{"compound": "amorphous InGaZnO4 with 6.9 OH/nm²", "system": "loss peak (mostly the O-H stretch of hydrogen-bonded OH bonded to Ga and In) in the infrared difference spectrum (after less before, reacting groups only, field normal to the surface, 20 cm-1 line width) of the step O-SiH3* + H2O → O-SiH2(OH)* + H2 (earlier: SiH3(NiPr2) binds at O-H and loses NiPr2 as HNiPr2), cell covering 1.2 square nanometres", "method": "r2SCAN+rVV10", "remark": "such values missed their lab check in r2SCAN+rVV10; one small patch, and a learned potential made the glass; the product may have lower forms", "harmonic frequency ω [cm-1]": 3379}
{"compound": "an N vacancy near the interface of SiO2 on GaN(1-100)", "system": "0.5 Å into the GaN from interface 1, at a site bonded to 3 Ga + 1 Si", "method": "DFT-r2SCAN", "remark": "one site in one model; the defect moves or rebonds away from this site; includes a wider rearrangement of the stack; the same calculation in HSE06 missed its lab check", "effective electron correlation energy, U_eff, of the defect in charge state +2 [eV]": -0.56}
{"compound": "amorphous-phase In2O3", "system": "O atom (bonded to 3 In at 2.09 to 2.14 Å), pristine, quenched model 7", "method": "r2SCAN with semicore states", "remark": "such values missed their lab check; a learned potential made the glass", "¹⁷O NMR quadrupolar coupling parameter C_Q [MHz]": 4.15}
{"compound": "gaseous Ru(C6H6)2", "system": "name: bis(benzene)ruthenium", "method": "binary-encounter-Bethe (BEB) theory on G0W0 levels//ωB97X-D3(BJ)", "remark": "not checked against measurements", "σ_ion (total, electron impact, 8 eV) [Å²]": 0.740, "σ_ion (total, electron impact, 10 eV) [Å²]": 2.68, "σ_ion (total, electron impact, 12 eV) [Å²]": 5.14, "σ_ion (total, electron impact, 15 eV) [Å²]": 9.74, "σ_ion (total, electron impact, 20 eV) [Å²]": 17.6, "σ_ion (total, electron impact, 30 eV) [Å²]": 28.6}
{"compound": "SiH3SiH2 adsorbed on the Si-terminated NbSi2(10-12) surface precovered with 13.7 Si atoms/nm²", "system": "1.53 nm² of surface per periodic cell", "method": "rev-vdW-DF2", "remark": "this method missed its lab check on clean surfaces; an adsorbed state may be short-lived; the layer has a lower arrangement that the search missed; the clean surface was searched harder than the layer", "E_ads − E_ads(clean surface), positive if weaker [eV]": 0.62}
{"compound": "luzonite-type Ga0.75Al0.25As", "system": "ruthenium substitutional on aluminum, alloy with an ordered atomic arrangement", "method": "DFT-HSE06", "shortest Ru–As bond length, q = +1 [Å]": 2.37, "Ru displacement from the ideal lattice site, charge state +1 [Å]": 0.01, "shortest Ru–As bond length, q = 0 [Å]": 2.38, "Ru displacement from the ideal lattice site, charge state 0 [Å]": 0.12, "shortest Ru–As bond length, q = -1 [Å]": 2.41, "Ru displacement from the ideal lattice site, charge state -1 [Å]": 0.01}
{"compound": "amorphous In-Ga-Zn-O (In:Ga:Zn = 1:4:1)", "system": "O atom (bonded to 3 Ga at 1.85 to 2.08 Å), pristine, quenched model 6", "method": "LAK on r2SCAN geometries", "remark": "such values missed their lab check; a learned potential made the glass", "¹⁷O NMR quadrupolar coupling parameter C_Q [MHz]": 4.99}
{"compound": "reaction in water in which H2O2, acting with the F⁻ anion, oxidizes the Ge–Si bond of Ge(OH)3-SiH3 (a molecular model of SiGe)", "system": "1 mol dm⁻³ preassociated etchant, 3 further water molecules treated explicitly, oxidation in more than one elementary step", "method": "ωB97M-V/C-PCM//B3LYP-D4", "remark": "this method missed its lab check", "Gibbs free energy of INT3 relative to the free reactants at 25 °C (bond broken, nothing put in its place) [kJ/mol]": -60.6, "Gibbs free energy of the fourth transition state (Si-F bond cleavage) relative to the separated reactants at 25 °C [kJ/mol]": -5.0, "Gibbs energy of the fourth intermediate relative to the separated reactants (with the bond broken and nothing in its place, 25 °C) [kJ/mol]": -28.2, "Gibbs energy of the fifth transition state relative to the separated reactants (Ge-O forms, O-O breaks and H transfer, 25 °C) [kJ/mol]": 34.6, "ΔG(separated reactants → product complex) at 25 °C [kJ/mol]": -463.5}
{"compound": "a Si dangling bond (backed by three N) with added Br near the interface of SiO2 on Si3N4", "system": "6.8 Å into the amorphous Si3N4 from interface 1", "method": "DFT-r2SCAN", "remark": "one site in one model; the site was built around H, so may be tight; a lower structure may be missing; not checked against measurements", "E_bind of Br (isolated-atom reference, positive = stable against loss of the atom), same charge +1 with and without the atom [eV]": -0.22, "dissociation energy for release of a free Br atom, EF = E_VBM of a-Si3N4 [eV]": -0.15, "binding energy Eb referenced to an isolated Br atom, positive for a bound state, for the Fermi level at the middle of the amorphous Si3N4 band gap [eV]": 1.63, "binding energy with respect to atomic Br (positive = exothermic binding) at EF = EC of amorphous Si3N4 [eV]": 1.91}
{"compound": "beta-Ga2O3", "space_group": "C2/m", "system": "lithium–silicon complex (Li_Ga–Si_Ga), charge +1, spin 1, on the Ga site with 4 O at a mean 1.84 Å and the Ga site with 4 O at a mean 1.84 Å, about C1 symmetry, nucleus: Si with 4 O at 1.61 to 1.67 Å, part of the defect, 3.52 Å from the atom with the most spin", "method": "DD-PBE0 on HSE06 geometries", "remark": "the isotropic part lacks core polarization", "isotropic part of the ²⁹Si hyperfine tensor [MHz]": 0.11, "b(²⁹Si) (A∥ = a + 2b) [MHz]": -0.19}
{"compound": "Si", "system": "bismuth–antimony complex (Bi_Si–Sb_Si), μ_tot(q = +2) = 0 μB, μ_tot(q = +1) = 1 μB", "method": "DFT-HSE06", "remark": "the pair isn't bound at some charges; such barriers missed their lab check, and real ones can be far lower", "non-radiative electron-capture barrier by Marcus theory, starting from charge state +2 [eV]": 0.86}
{"compound": "CHCCHO + O → CHCCO + OH reaction with all species adsorbed on Rh(100)", "method": "r2SCAN+rVV10//rev-vdW-DF2", "remark": "the same calculation in rev-vdW-DF2 missed its lab check", "activation energy Ea (reference: reactants adsorbed separately) [eV]": 1.48}
{"compound": "H-passivated Ge(110) slab, one H per top Ge atom, with 2.9 HCl per square nanometre adsorbed on it", "system": "removal of one surface atom as GeHCl2(g), simulation cell with a 1.36 nm² cross-section parallel to the surface", "method": "r2SCAN+rVV10", "remark": "not checked against measurements; a rebuilt layer, which a real surface needn't reach; an upper bound", "removal energy at the easiest site found, with any ligands taken from the surface [eV]": 2.87}
{"compound": "the gas-phase dissociative electron attachment e⁻ + LaCl3(PMe3) → LaCl2(PMe3)⁻ + Cl", "method": "B2GP-PLYP-D3(BJ)//ωB97X-D3(BJ)", "remark": "not checked against measurements; a ground state's spin is unsure", "reaction threshold energy from thermochemistry at 0 K [eV]": 5.02}
{"compound": "amorphous In-Ga-Zn-O (In:Ga:Zn = 5:1:6)", "system": "Ga atom (bonded to 4 O; 3.09 Å from the defect) at interstitial H (charge -1; as H on metal; nearest metals Zn at 1.6 Å, In at 2.6 Å, Zn at 2.7 Å, Ga at 3.1 Å and Zn at 3.1 Å)", "method": "DFT-r2SCAN", "remark": "not checked against measurements; a learned potential made the glass; usually not the lowest form at this charge; includes a lasting rearrangement of the glass; without the cell's charged background, about 0.2 eV higher per unit of positive charge; with the core hole its sign may differ", "Ga 1s binding energy shift in the initial-state approximation, relative to the Ga mean in the pristine film [eV]": 0.27, "initial-state Ga 1s core-level binding energy shift relative to the same atom in the defect-free structure [eV]": 0.23}
{"compound": "polar orthorhombic (Pca21) ZrO2 with Ce on 12.5% of the cation sites", "system": "(111) film at 0% biaxial strain, one quasi-random Zr28Ce4O64 cell, uniform polarization reversal through the tetragonal structure", "method": "r2SCAN+rVV10", "average volume per cation in the transition-state structure [Å^3]": 34.82, "computed band gap (at the transition state) [eV]": 2.49}
{"compound": "2H-MoSe2", "system": "interstitial manganese", "method": "DFT-HSE06", "remark": "a lower state may be missing; a less sure level; may be too deep; less sure for a partly filled d or f shell; this method missed its lab check", "charge-state transition level (+/0) referenced to the VBM [eV]": 1.19, "donor ionization energy (+/0) [eV]": 0.22}
{"compound": "single interstitial Ag atom in a-Zn2SiO4", "system": "charge q = +2, EF − E_VBM = Eg/2, mean of the per-cell minimum-energy sites", "method": "r2SCAN+rVV10 on r2SCAN geometries", "remark": "not checked against measurements; a learned potential made the glass", "E_sol (ref. bulk Ag) [eV]": 1.79, "E_sol (ref. free Ag atom) [eV]": -1.38}
{"compound": "SiMe3Cl adsorbed on α-cristobalite SiO2(101) with 4.9 NH2 per nm²", "system": "coverage 0.61 per nm², intact", "method": "r2SCAN+rVV10", "remark": "the surface is metastable, as it has a lower form", "closest nonbonded contact between adsorbate Cl and surface H [Å]": 2.69, "largest adsorption-induced change in Si-Cl bond length [Å]": 0.022}
{"compound": "gas-phase protolysis Cu(dmap)2 + HCOOH → Cu(HCOO)(dmap) + Hdmap", "system": "Hdmap: 1-dimethylamino-2-propanol, dmap: 1-dimethylamino-2-propoxide", "method": "ωB97X-D3(BJ)", "interatomic distance R(Cu-O) of the newly created bond in the first product [Å]": 2.01, "Mayer bond index for the Cu-O bond formed in the first product": 0.99, "partial atomic charge (Hirshfeld) on Cu in product 1 [e]": 0.62, "r(H–O) for the bond formed in the second product [Å]": 0.97, "MBO(H–O) for the new bond in the second product": 0.96}
{"compound": "zirconium carbide (ZrC)", "space_group": "Fm-3m", "system": "solute Nb atoms, rich limits from the elemental reference phases or the onset of spontaneous vacancy formation, neglecting secondary compound phases", "method": "DFT-r2SCAN", "remark": "this method missed its lab check; this route is in doubt", "Zr-rich equilibrium activation enthalpy of diffusion via V_Zr, with its most stable site as the zero of energy [eV]": 12.51, "equilibrium activation energy Q for diffusion via Zr vacancies in the C-rich limit, measured from its lowest-energy site [eV]": 11.37}
{"compound": "hafnium carbide (HfC)", "space_group": "Fm-3m", "method": "DFT-r2SCAN", "C Bader charge in its CHf_6 coordination unit [e]": -2.01, "Hf Bader charge in its HfC_6 coordination unit [e]": 2.01}
{"compound": "ordered In0.25Al0.75P", "space_group": "P-43m", "system": "platinum substitutional on aluminum, alloy with an ordered atomic arrangement", "method": "G0W0 from r2SCAN + r2SCAN relaxation energies", "remark": "spin-orbit coupling matters here, and is left out; less sure for a partly filled d or f shell; the host's gap may be too narrow; not converged with the cell's size; not checked against measurements", "charge-state transition level (+/0) referenced to the VBM [eV]": 0.80, "acceptor ionization energy (0/-) [eV]": 1.42, "charge-state transition level (-/2-) referenced to the VBM [eV]": 2.13}
{"compound": "wurtzite CdS", "space_group": "P63mc", "system": "Re on Cd's site", "method": "DD-RSH-CAM", "luminescence band width at 300 K for capture of an electron by the defect with charge +2 [eV]": 0.32}